DFT results

Ga2CoZr (110) surface [I4mm]; DFT (r2SCAN); work function Φ: 4.5 eV